Simulation summary

r2SCAN+U gives CrNiO6Pt [#163] a normalized volume derivative of the magnetic moment, (V/M)(dM/dV) of 0.36 and a modulus of hydrostatic compression of 163 GPa.
r²SCAN gives YFeC2 [Amm2] a normalized volume derivative of the magnetic moment, (V/M)(dM/dV) of 1.39 and a modulus of hydrostatic compression of 145 GPa.
r²SCAN gives BaLa(BO3)2 [C2/c] a normalized volume derivative of the magnetic moment, (V/M)(dM/dV) of 0.19 and a modulus of hydrostatic compression of 73.7 GPa.
r²SCAN predicts that Sr2CuN2 [I4/mmm] has a normalized volume derivative of the magnetic moment, (V/M)(dM/dV) of 0.15 and a modulus of hydrostatic compression of 75.0 GPa.